Calculated properties

According to r2SCAN+rVV10, GeCl4 adsorbed on model SiOCH: methylated a-SiO$_2$, 2.8 Si-CH$_3$ nm⁻², 1.4 OH nm⁻² (simulation cell cross-section 1.45 nm²) (remark: not checked against measurements; one patch of a glass that a learned potential made; the slab may have a lower form) has an adsorption energy for molecular (undissociated) adsorption, negative if favorable of -0.48 eV.
According to detailed balance with unit sticking on r2SCAN+rVV10//rev-vdW-DF2, CH$_3$* on Ru(10-11) (remark: the same calculation in rev-vdW-DF2 missed its lab check on binding energies) has a log10 of the desorption rate constant in s⁻¹ at 200 °C of -11.1, a log10 of the desorption rate constant in s⁻¹ at 300 °C of -6.3 and a log10 of the desorption rate constant in s⁻¹ at 400 °C of -2.9.
According to r2SCAN+rVV10, the etch step (*Si)2SiCl2 + H(g) → (*Si)SiHCl2 + *Si• (H• breaking the Si-Si back bond; once the site has reacted with 1 Cl2) on Si(100)-(2×1), with one Cl on each dimer atom (1.18 nm² cell) (remark: includes the strain of a crowded layer) has a new Si–H bond length in the product of 1.48 Å.
At the HSE level, Cu$_{i}$ in monoclinic HfO$_2$ (at the energy minimum of the migration path) (remark: a rival form or path lies close; not checked against measurements) shows a relaxation volume in charge state +2 with the Fermi level at the valence band maximum of 7.0 Å^3 and a relaxation volume of the defect with charge +2, electron chemical potential at the CBM of 7.1 Å^3.
According to HSE06 ΔSCF on r2SCAN+rVV10 geometries, a surface Ga atom (bonded to 4 O; 2.1 Å below the adsorbate-free surface's top heavy atom) beside reacted GaMe3 (split into C2H6Ga (on O) and CH3 (on Ga)) on amorphous InGaZnO4 with 6.9 OH per nm² (coverage 0.86 per nm²) (remark: its lab check passed, but had no case like this; one small patch, and a learned potential made the glass; the surface is metastable, as it has a lower form; its calibration, in a metal, may not carry over; other products may be lower) has an E$_B$(Ga 2p3/2) (adsorbate-free surface E$_{vac}$ = 0, calibrated to one experimental line) of 1122.50 eV.
According to r²SCAN, an O atom (bonded to 1 In, 2 Ga and 1 Zn; 2.63 Å from the defect) at an O vacancy (charge 0; the missing O was bonded to 1 In and 2 Ga; nearest metals Ga at 1.6 Å, Ga at 1.7 Å, In at 2.0 Å, Ga at 3.0 Å and Ga at 3.3 Å) in amorphous oxide with a metal composition of In:Ga:Zn = 1:4:1 (remark: not checked against measurements; a learned potential made the glass; with the core hole its sign may differ) has an initial-state O 1s core-level binding energy shift relative to the O average in the defect-free film of 0.50 eV and an O 1s binding energy shift without final-state effects, relative to the same atom in the absence of the defect of 0.16 eV.
According to TASK, interstitial H near the orthorhombic HfO$_2$(100)/amorphous SiO$_2$ interface (0.8 Å from interface 2 in a-SiO$_2$, bonded to 1 O for q = +1 and to 2 Hf for q = -1) (remark: one site in one model; its depth differs with its charge; the same calculation in HSE06 missed its lab check) has an E(+1/-1) − E$_v$, orthorhombic HfO$_2$ of 4.09 eV.
At the r2SCAN+rVV10 level, H$_2$O$_2$ on amorphous Al$_2$O$_3$ with 7.2 OH/nm² (intact molecule, surface coverage 0.90 nm^-2) (remark: one small patch, and a learned potential made the glass; the surface is metastable, as it has a lower form) shows a deformation energy of the substrate of 0.33 eV, an adsorbate preparation energy of 0.10 eV, an interaction term of the adsorption energy, with adsorbate and surface in their deformed geometries of -1.78 eV, a non-local dispersion part of the adsorption energy of -0.23 eV, a ΔE$_{ZPE}$ on adsorption of 0.08 eV and a highest-frequency harmonic mode of the adsorbate of 3028 cm^-1.
According to r²SCAN, an In atom (bonded to 7 O; to 6 O without the defect; 2.81 Å from the defect) at interstitial H (charge -1; as a hydroxyl; nearest metals Zn at 2.4 Å, Zn at 2.5 Å, In at 2.6 Å, In at 2.6 Å and In at 2.8 Å) in amorphous In-Zn-O with In:Zn = 1:2 (remark: such values missed their lab check, which had only other elements; a learned potential made the glass; it may ionize in a larger cell; metals trap two of the electrons, and in HSE06 such forms are almost never as stable as charge +1; includes a lasting rearrangement of the glass) has a QCC C_Q for In-115 of 163 MHz and an asymmetry parameter of the nuclear quadrupole interaction of 0.76.
According to RPBE ΔSCF on r2SCAN+rVV10 geometries, a Si atom (in C2H6ClSi; bonded to 2 C and Cl, and to Rh of the surface) of reacted SiMe2Cl2 (split into C2H6ClSi (on Rh) and Cl (on Rh)) on bare Rh(111) surface (θ = 1.01 nm⁻²) (remark: not checked against measurements; other products may be lower) has a core-level Si 2p3/2 binding-energy shift (relative to Si bonded to 2 C and 2 Cl in gaseous SiMe2Cl2, after adding the adsorbate-free surface's work function) of -2.96 eV.
According to CCSD(T)//ωB97X-D3(BJ), the gas-phase electron-impact dissociative ionization C$_2$F$_5$CN + e⁻ → F⁺ + CF$_2$CF$_2$CN + 2e⁻ (parent molecule: pentafluoropropionitrile) has a 0 K thermochemical limit for the reaction of 22.67 eV.
According to harmonic transition-state theory on rev-vdW-DF2, the reaction Al(acac)Cl2* → Al(acac)Cl* + Cl* on Al/Co-terminated CoAl(110) (acac: acetylacetonate) (remark: this method missed its lab check on barriers; the program warned about an electronic state; the saddle has no imaginary mode on a rigid slab) has a log10 of the reverse rate constant in s⁻¹ at 300 °C, per site at unit coverages of 8.2.